Calculated properties

r2SCAN meta-GGA predicts that the recoil ejection of N from the surface of initially bare Cu(110), then modified (added N: 11.2 per nm²) (kick along the outward normal to the N atom, which has 4 N-Cu bonds to the surface and is outermost, 0.72 nm² cell at 0 K) has a mean N–Cu anchoring bond length, pre-kick of 1.82 Å, a pre-kick Bader charge of the kicked N of -1.11 e and an average net atomic charge (Bader) per Cu atom bonded to it before the recoil is applied of 0.51 e.